{"formula": "Zn2AlNO2", "sg": "Cmc21", "case": "Cu substituting for Zn, 1 in 12", "xc": "r²SCAN+D3(BJ)-ATM", "total magnetization of the cell [Bohr magnetons]": 1, "largest on-site spin moment [Bohr magnetons]": 0.583}
{"formula": "Bi₄SnS₇", "sg": "P3̄m1", "case": "phosphorus substitutional on sulfur (P_{S}) (site 2 of 4), 1 out of 21", "xc": "r²SCAN", "total magnetization of the cell [Bohr magnetons]": 1, "largest on-site spin moment [Bohr magnetons]": 0.205}
{"formula": "MnNaK₂Cl₆", "sg": "I4/m", "case": "barium substitutional on potassium (Ba_{K}), 1 out of 6", "xc": "HLE17", "total magnetization of the cell [Bohr magnetons]": 13, "largest on-site spin moment [Bohr magnetons]": 4.351}
{"formula": "Zn6S5Te", "sg": "R3", "case": "neutral Zn vacancy (site 1 of 4), 24-atom cell", "xc": "BEEF-vdW", "remark": "doubtful: the moment doesn't fit the electron count, so bands are partly filled on this k-mesh", "total magnetization of the cell [Bohr magnetons]": 1.405, "largest on-site spin moment [Bohr magnetons]": 0.288}
{"formula": "NaLa2TlTe4", "sg": "P2/m", "case": "Cd substituting for Tl, 1 in 4", "xc": "vdW-DF-cx", "remark": "doubtful", "total magnetization of the cell [Bohr magnetons]": 0.307, "largest on-site spin moment [Bohr magnetons]": 0.125}
{"formula": "Ga₂InB₂As₅", "sg": "Cm", "case": "neutral missing arsenic atom (v_{As}) (site 1 of 5), calculated in a cell of 30 atoms", "xc": "LDA", "remark": "doubtful: the moment doesn't fit the electron count, so bands are partly filled on this k-mesh", "total magnetization of the cell [Bohr magnetons]": 0.841, "largest on-site spin moment [Bohr magnetons]": 0.533}
{"formula": "CdS", "sg": "R3m", "case": "bismuth substitutional on sulfur (Bi_{S}) (site 3 of 3), 1 out of 12", "xc": "r²SCAN", "remark": "doubtful: the moment doesn't fit the electron count, so bands are partly filled on this k-mesh", "total magnetization of the cell [Bohr magnetons]": 0.778, "largest on-site spin moment [Bohr magnetons]": 0.248}
{"formula": "H6PNO4", "sg": "I-42d", "case": "C substituting for N, 1 in 4", "xc": "PBEsol+D3(BJ)", "total magnetization of the cell [Bohr magnetons]": 1, "largest on-site spin moment [Bohr magnetons]": 0.232}
{"formula": "Rh2O3(II)-type Fe₂O₃", "sg": "Pbcn", "case": "tin substitutional on iron (Sn_{Fe}), 1 out of 16", "xc": "TASK", "total magnetization of the cell [Bohr magnetons]": 74, "largest on-site spin moment [Bohr magnetons]": 4.260}
{"formula": "Sc2InN3", "sg": "Pmmm", "case": "neutral Sc vacancy (site 2 of 3), 48-atom cell", "xc": "PBEsol+SOC", "remark": "doubtful: the moment doesn't fit the electron count, so bands are partly filled on this k-mesh", "total magnetization of the cell [Bohr magnetons]": 1.855, "largest on-site spin moment [Bohr magnetons]": 0.233, "largest single-atom μ_orb (magnitude) [Bohr magnetons]": 0.001}
{"formula": "CrPO₅", "sg": "Cc", "case": "neutral missing oxygen atom (v_{O}) (site 2 of 5), calculated in a cell of 28 atoms", "xc": "r²SCAN", "total magnetization of the cell [Bohr magnetons]": 6, "largest on-site spin moment [Bohr magnetons]": 2.392}
{"formula": "rhombohedral beta-CuCNS", "case": "tin substitutional on copper (Sn_{Cu}), 1 out of 8", "xc": "r²SCAN", "total magnetization of the cell [Bohr magnetons]": 1}